According to r2SCAN+rVV10, S adsorbed on clean Al(100), coverage 0.8 nm⁻² (1.27 nm² surface cell) has a total number of ruptured back bonds in the cell of 0. At the DFT-HSE06 level, an O vacancy near the HfO2/Ga-terminated GaAs(001) interface (2.3 Å into the amorphous HfO2 from interface 2, the lower cation-terminated (001) face of GaAs against HfO2, at a site bonded to 3 Hf) (remark: one site in one model; one charge is only metastable; the defect moves or rebonds away from this site; not converged with the cell's size; a charge may be bound only by the small cell; a lower structure may be missing; this method missed its lab check) shows an Et − Ev (+2/+1), GaAs of 2.53 eV, a depth of the (+2/+1) level below the GaAs conduction band minimum of -1.28 eV, a thermodynamic charge-state transition energy (+2/+1) measured from the valence band top of amorphous HfO2 of 4.71 eV and a (+2/+1) charge transition level below the CBM of amorphous HfO2 of 0.84 eV. According to DFT-r2SCAN, a Ga atom (bonded to 4 O; 3.90 Å from the defect) at an O vacancy holding one H (charge +1; as H on metal; the missing O was bonded to 1 In and 2 Ga; nearest metals Ga at 1.8 Å, Ga at 2.2 Å, In at 3.3 Å, In at 3.4 Å and Ga at 3.5 Å) in amorphous In-Ga-Zn oxide (In:Ga:Zn = 1:2:1) (remark: such values missed their lab check; a learned potential made the glass) has a ⁷¹Ga QCC (C_Q) of 15.8 MHz and an asymmetry parameter η of the electric field gradient tensor of 0.76. According to DFT-r2SCAN, an O atom (bonded to 3 In and 1 Ga; 3.32 Å from the defect) at an O vacancy holding two H (charge +2; as one H on metal and a hydroxyl; the missing O was bonded to 2 In and 2 Ga; nearest metals Ga at 1.9 Å, In at 2.2 Å, In at 2.3 Å, Ga at 3.3 Å and Ga at 3.5 Å) in amorphous In-Ga oxide (In:Ga = 2:1) (remark: such values missed their lab check; a learned potential made the glass; the sign means little, as η is near 1) has a C_Q(¹⁷O) of 1.91 MHz and an asymmetry parameter η of the electric field gradient tensor of 0.90. At the LAK with a full core hole on r2SCAN geometries level, an O atom (neighbours Zn at 2.05 Å (which has 4 O), In at 2.07 Å (5 O), In at 2.22 Å (6 O), In at 2.40 Å (6 O)) in a-InGaZnO (In:Ga:Zn = 10:1:1) (quenched structure 6, no defects, broadening of 1 eV, energy axis shifted so the ZnO peak matches experiment) (remark: not checked against measurements; a learned potential made the glass) shows an O K-edge absorption cross section at the 1st of 2 peaks of 1.05 Mb and a cross section at the 2nd of 2 maxima in the O K-edge NEXAFS of 0.61 Mb. At the rev-vdW-DF2 level, NH2NH adsorbed on Mo(110) with an I precoverage of 6.2 nm⁻² (surface cell area 1.12 nm²) shows a minimum bond length from adsorbed-species nitrogen to surface molybdenum of 2.11 angstrom, an adsorbate N–H bond length of 1.03 angstrom and a N–N bond length in the adsorbate of 1.44 angstrom. According to rev-vdW-DF2, SiH2Cl2 adsorbed on (100)-oriented, Co/Si-terminated CoSi after prior adsorption of 4.3 PF3 per nm² (surface cell area 1.17 nm²) has a Bader charge on the adsorbate (net) of -0.02 e, a ΔWF on adsorption of 0.16 eV and a maximum harmonic vibrational wavenumber of the adsorbate of 2181 cm-1. According to rev-vdW-DF2, SiH2CH3 adsorbed on silicon-terminated CoSi2(111) after deposition of 16.1 at./nm² of silicon (surface cell area 1.12 nm²) has a minimum Si(ads)-Si(surf) bond distance of 2.37 angstrom, an adsorbate C–H bond length of 1.10 angstrom, an adsorbate C–Si bond length of 1.88 angstrom and an adsorbate Si–H bond length of 1.50 angstrom. At the PBEsol ΔSCF on r2SCAN+rVV10 geometries level, a C atom (in C8H13Pt; bonded to 3 H and C) of reacted Pt(MeCp)Me3 (split into C8H13Pt (on Ge) and CH3 (on Ge)) on adsorbate-free Ge(100) with buckled Ge-Ge dimers in a p(2×2) arrangement (coverage 0.78 × 10¹⁴ cm⁻²) (remark: its lab check passed, but had no case like this; other products may be lower) shows a BE(C 1s) relative to E_vac of the surface prior to adsorption (single-line experimental calibration) of 290.28 eV. According to TASK on r2SCAN geometries, substitutionally Hf-doped Zn2SnO4 (P4122) (25% of Sn sites, 3.1×10²¹ cm⁻³) (neutral dopants in a periodic supercell, undoped r2SCAN lattice parameters, without SOC) (remark: not checked against measurements) has a ΔEV on doping (host-core aligned) of -0.023 eV, a Bloch character retained by the valence band edge of 99 %, a Hf-projected weight of the valence-band edge of 0.2 %, a CBM energy of the doped crystal relative to the pristine CBM, after alignment at the host cores of 0.305 eV, a remaining spectral weight at the bottom of the conduction band of 92 % and a Hf-projected weight of the conduction-band edge of 1.6 %. At the harmonic transition-state theory on rev-vdW-DF2 level, cyclo[C(CO)CHCHCHCH]* → cyclo[C(CO)CCHCHCH]* + H* on Pt(111) (remark: this method missed its lab check on barriers) shows a log10 k_fwd (s⁻¹) at 200 °C of 0.8, a log10 k_fwd (s⁻¹) at 300 °C of 3.1, a log10 k_fwd (s⁻¹) at 400 °C of 4.8, a 300 °C reverse rate constant per site at unit coverages, log10(k/s⁻¹) of 6.8 and a log₁₀ of the surface reaction probability per collision from the gas phase at 300 °C of 0.0. At the DD-PBE0 on HSE06 geometries level, substitutional Li on the Ga site in monoclinic gallium sesquioxide (charge +1, spin 3/2, on the Ga site with 4 O at a mean 1.84 Å, about Cs symmetry, nucleus: Ga with 6 O at 1.93 to 2.06 Å, 4.39 Å from the atom with the most spin, mean of 2 alike) (remark: the ground state is unsure; the sign means little, as η is near 1) shows a ⁶⁹Ga quadrupole coupling constant of 10.6 MHz. According to r2SCAN on HSE06 geometries, substitutional Fe on the Hf site in hafnon (hafnium(IV) silicate) (charge +1, spin 7/2, about C1 symmetry, nucleus: O with 1 Si at 1.63 Å, 1 Fe at 2.03 Å and 1 Hf at 2.13 Å, 2.03 Å from the atom with the most spin) (remark: in a test radical the isotropic part was over 25% off the all-electron value) has an a_iso(¹⁷O) of -9.23 MHz and an anisotropic ¹⁷O hyperfine coupling constant b (A∥ = a + 2b) of -2.90 MHz. At the harmonic transition-state theory on rev-vdW-DF2 level, I elimination from adsorbed NbI5 to adsorbed NbI4 on Si-terminated NbSi2(10-12) already carrying 5.2 I/nm² (surface cell area 1.53 nm²) (remark: this method missed its lab check on clean surfaces' barriers; it may split as it lands; only an estimate, as no saddle converged; may be too fast, as any rise to the separated fragments isn't counted) shows a log10 k_fwd (s⁻¹) at 200 °C of 11.6, a log10 k_fwd (s⁻¹) at 300 °C of 11.7 and a log10 k_fwd (s⁻¹) at 400 °C of 11.9. At the rev-vdW-DF2 level, an ordered monolayer of the sulfonic acid C8H18O3S (R-SO3H → RSO3* + H*, R = octyl, H* on a surface anion) on bare tetragonal SrTiO3(001), TiO2-ended (2.2 molecules/nm², 2 per cell) (remark: this kind of calculation missed its lab check) shows a d_SAM (top uncoated-surface atom to top adsorbate atom, excl. H) of 6.8 angstrom. At the r2SCAN+rVV10 level, H_1 on Au(100) (remark: this method missed its lab check on barriers) shows a minimum activation energy for surface diffusion by hopping of 0.251 eV. At the DFT-r2SCAN level, a Ga atom (bonded to 4 O; 2.38 Å from the defect) at an O vacancy (charge +2; the missing O was bonded to 3 Ga; nearest metals Ga at 2.1 Å, Ga at 2.4 Å, Ga at 3.0 Å, Ga at 3.1 Å and Ga at 3.6 Å) in a-InGaO (In:Ga = 1:5) (remark: such values missed their lab check; a learned potential made the glass; includes a lasting rearrangement of the glass) shows a ⁷¹Ga QCC (C_Q) of -23.0 MHz and an asymmetry parameter η of the electric field gradient tensor of 0.56. At the RPBE//rev-vdW-DF2 level, the reaction NiCp(NO)* → Ni(cyclo[CCHCHCHCH])(NO)* + H* on Ni/Si-terminated NiSi(111) precovered with 1.9 (Cp) per nm² (1.54 nm² cell) shows an energy barrier for the surface reaction from the adsorbed initial state of 1.66 eV and a transition-state level on the energy profile, with the gas-phase reactant as zero of 0.64 eV. At the DFT-r2SCAN level, substitutional S on the As site next to substitutional Zn on the Ga site in CuAu-type In0.5Ga0.5As (q = 0, mostly random alloy modeled by alternating In/Ga (001) layers) (remark: such values missed their lab check; one k-point can split like atoms by about 0.3 eV) shows an initial-state chemical shift of the As 3d binding energy with respect to the defect-free host, averaged over 2 atoms located 3.1 Å from the center of the defect of -0.25 eV, an As 3d binding energy shift relative to defect-free bulk in the initial-state approximation (single atom 3.2 Å from the defect centre) of -0.28 eV, an initial-state chemical shift of the As 3d binding energy with respect to the defect-free host, averaged over 2 atoms located 4.2 Å from the center of the defect of 0.06 eV, an initial-state chemical shift of the As 3d binding energy with respect to the defect-free host, averaged over 2 atoms located 4.3 Å from the center of the defect of 0.08 eV and an As 3d binding energy shift relative to defect-free bulk in the initial-state approximation (single atom 5.2 Å from the defect centre) of 0.06 eV. At the DFT-r2SCAN level, H added to a regular Si-Si bond near the interface of SiO2 on Si-strained Si0.75Ge0.25(001) (depth in Si0.75Ge0.25 = 1.6 Å, relative to interface 1) (remark: one site in one model; not checked against measurements) shows a passivation energy referenced to molecular H2 (negative = exothermic, EF at mid-gap of Si0.75Ge0.25) of 1.16 eV. At the r2SCAN with a full core hole level, an O atom (neighbours Ga at 1.81 Å (which has 4 O), Ga at 1.90 Å (5 O), In at 2.08 Å (5 O)) in a-InGaO (In:Ga = 1:2) (quenched structure 8, no defects, broadening of 1 eV, energy axis shifted so the ZnO peak matches experiment) (remark: such values missed their lab check; a learned potential made the glass) shows an oxygen K-edge XAS onset (0.25 Mb cross-section threshold) of 532.38 eV, an intensity-weighted mean energy of the O K-edge absorption (528–548 eV) of 538.94 eV, an energy of the 1st of 2 peaks in the oxygen K-edge X-ray absorption spectrum of 534.7 eV and an energy of the 2nd of 2 peaks in the O K-edge XANES of 536.7 eV. According to B3LYP-D4/C-PCM, the first intermediate in the aqueous cleavage of the Ge-N bond of GeF3-NHGe(OH)3 (a cluster model of the oxidised surface of a nitride of Ge) by HCl (3 further explicit waters, etchant at 1 mol/L, its parts already together, associative path; at this point: adduct) has a Ge-N bond distance (bond to the leaving group) of 1.843 angstrom, a new Ge–Cl bond length of 2.188 angstrom and an angle between the newly formed bond and the leaving-group bond of 125 deg. According to DFT-HSE06, H_i near the a-HfO2/a-Al2O3 interface (1.0 Å from interface 1 in a-Al2O3, bonded to 1 O for q = +1 and to 1 Al + 1 Hf for q = -1) (remark: one site in one model) has a spin-only total magnetic moment of the supercell, charge state -1 of 0.00 μB, a nearest-neighbor distance of the H atom, to Al, charge state -1 of 1.868 angstrom and an intrinsic atomic orbital charge, H atom, q = -1 of -0.28 e. At the r2SCAN + T-matrix and Boltzmann transport level, an interstitial Ti atom in zincblende boron monophosphide [F-43m, no. 216] (+1 charge state with 3 unpaired e⁻, excluding scattering by free carriers) (remark: this method missed its lab check on dopants that give free carriers; leaves out scattering by the defect's spin or reorientation) shows a n_defect for a 10% reduction in κL at 300 K of 3.8e+18 cm⁻³ and a n_defect for a 50% reduction in κL at 300 K of 5.2e+19 cm⁻³.